Calculated properties

According to r2SCAN, a Zn atom (bonded to 5 O; 1.99 Å from the defect) at an O vacancy (charge +2; the missing O was bonded to 1 In and 3 Zn; nearest metals Zn at 2.0 Å, Zn at 2.1 Å, In at 2.3 Å, Zn at 2.6 Å and In at 3.2 Å) in InGaZnO4 in the amorphous state (remark: such values missed their lab check; a learned potential made the glass) has a zinc-67 quadrupolar coupling C_Q of 21.1 MHz and an electric field gradient asymmetry parameter of 0.69.